Computed values

Calculations on SrCa2Zn2 [I4/mmm] with r²SCAN yield a density of states within about 0.4 eV of the Fermi level of 0.881 states/eV per atom.
Calculations on a neutral Pb-on-S antisite in Ta3PbS6 [P63/mcm] (40-atom cell) with r²SCAN yield a density of states within about 0.4 eV of the Fermi level of 0.307 states/eV per atom.
With GGA-PBEsol, we obtain for triclinic Y6SbP2S3 [P-1, No. 2] a density of states within about 0.4 eV of the Fermi level of 0.313 states/eV per atom.
Calculations on the point defect Hg(Ga) in tetragonal BaRh2GaAs [I4mm, No. 107] (1 of 5 replaced) with HSEsol yield a density of states within about 0.4 eV of the Fermi level of 0.227 states/eV per atom.
With r²SCAN, we obtain for the neutral point defect Ag(Al) (site 3 of 4) in tetragonal AgAl7 [P4/mmm, No. 123] (32-atom host supercell) a density of states within about 0.4 eV of the Fermi level of 0.350 states/eV per atom.
Calculations on Pt5Pd2Zn [I4/mmm] with r2SCAN+SOC yield a density of states within about 0.4 eV of the Fermi level of 0.921 states/eV per atom.
With GAM, we obtain for orthorhombic Ir3Fe2Ni2 [Cmcm, No. 63] a density of states within about 0.4 eV of the Fermi level of 1.015 states/eV per atom, a spin polarisation near the Fermi level of -12.80 % and a largest spin moment on one atom of 2.957 μB.
Calculations on tetragonal Fe8Co [I4/mmm, No. 139] with GGA-PBEsol yield a density of states within about 0.4 eV of the Fermi level of 0.868 states/eV per atom, a spin polarisation near the Fermi level of 23.92 % and a largest spin moment on one atom of 2.369 μB.
Calculations on Ce5Fe2B6 [R-3m] with BEEF-vdW (remark: doubtful: this method may have relaxed the cell to another structure than the given one) yield a density of states within about 0.4 eV of the Fermi level of 1.176 states/eV per atom.
Calculations on triclinic Nb5AsTe2 [P1, No. 1] (middle one of the dopant pairs) with vdW-DF yield a density of states within about 0.4 eV of the Fermi level of 0.639 states/eV per atom.
With HSE, we obtain for ScHfPd6 [P4/mmm] (remark: doubtful) a density of states within about 0.4 eV of the Fermi level of 0.158 states/eV per atom.
With optB88-vdW, we obtain for the neutral point defect F(i) in cubic TlPdF3 [Pm-3m, No. 221] (40-atom host supercell) a density of states within about 0.4 eV of the Fermi level of 0.289 states/eV per atom.
Calculations on Y2PtSi3 [Fmmm] with GGA-PBEsol yield a density of states within about 0.4 eV of the Fermi level of 0.355 states/eV per atom.
With r²SCAN, we obtain for the neutral point defect V(Zr) in orthorhombic HfZr2TiSi8 [Amm2, No. 38] (36-atom host supercell) a density of states within about 0.4 eV of the Fermi level of 0.228 states/eV per atom.
Calculations on a neutral Cs vacancy in Cs2TcBr4I2 [I4/mmm] (36-atom cell) with HSEsol (remark: doubtful: the run may have ended in a false, metastable or unconverged electronic or spin state) yield a density of states within about 0.4 eV of the Fermi level of 0.433 states/eV per atom.
Calculations on rhombohedral LaPt4Al3 [R-3m, No. 166] with optB86b-vdW yield a density of states within about 0.4 eV of the Fermi level of 0.306 states/eV per atom.